We ran r2SCAN on the (11-20) surface of LaFe2Si [R3m] (7.8 Å film) and found that its density of electronic states g(E) within roughly 0.2 eV on either side of the Fermi level is 0.746 states/eV per atom, its spin polarization near EF is -29.67 % and its maximum site-projected spin moment is 2.549 Bohr magnetons. We ran r²SCAN+SOC on a (110)-oriented RbK2P surface [Fm-3m] (14.0 Å film) and found that its specific surface energy is 0.3 J/m^2. We ran PBEsol on a Pt atom occupying a Pd lattice site (site 3 of 4) in TiPd9Al2 [P4/mmm] (1 in 36) and found that its density of electronic states g(E) within roughly 0.4 eV on either side of the Fermi level is 0.617 states/eV per atom. When a (11-20)-oriented FrOsF6 surface [R-3] (8.1 Å film) is calculated with HSE06, the ionization energy is 8.5 eV. When an Ir atom occupying a Fe lattice site in ε-iron monosilicide [P2_13] (1 in 16) is calculated with LDA (remark: doubtful: the moment doesn't fit the electron count, so bands are partly filled on this k-mesh), the cell spin magnetic moment is 0.835 Bohr magnetons and the maximum site-projected spin moment is 0.087 Bohr magnetons. When Co3PtCu3 [R3m] is calculated with EAM (force field), the elastic constant C44 is 46.58 GPa, the νH is 0.341, the polycrystalline P-wave velocity is 4.394 km s⁻¹, the transverse wave speed cT in a polycrystalline solid is 2.157 km s⁻¹ and the elastic-constant Debye temperature TD is 315.7 K. When Pd3Se2 [Cmcm] is calculated with HSE06, the theoretical band-gap energy is 0.0 eV. We ran PBEsol on a (110)-oriented FeZn surface [P4/mmm] (8.9 Å film) and found that its E_vac − EF is 4.4 eV. When Pd substituting for Ag in CaAg2O4 [I41/a] (1 in 8) is calculated with r2SCAN, the theoretical energy gap between occupied and unoccupied states is 0.361 eV. When a P atom occupying a Se lattice site (site 1 of 7) in Cd5Zn2Se7 [Cm] (1 in 21) is calculated with HSE06, the substitutional energy is 2.5 eV. When Zr6NbMoC8 [C2/m] is calculated with PBEsol, the density of electronic states g(E) within roughly 0.4 eV on either side of the Fermi level is 0.261 states/eV per atom. When Pt2Co5Cu [Cmmm] is calculated with r2SCAN, the density of electronic states g(E) within roughly 0.4 eV on either side of the Fermi level is 0.882 states/eV per atom, the spin polarization near EF is -70.43 %, the frequency of the highest optical mode at Γ in the computed cell is 265.2 cm⁻¹, the maximum site-projected spin moment is 2.066 Bohr magnetons and the mixing energy relative to PtCu3 and PtCo3 in the I4/mmm structure is 53.36 meV per atom.